Calculated properties

* Cu [Fm-3m, no. 225], migration of a substitutional Sb impurity atom into a neighboring V_Cu, d = 2.53 Å, Δ(x, y, z) = (0, 0.5, 0.5) in fractional coordinates: DFT-PBEsol (remark: not checked against measurements) energy barrier 0.47 eV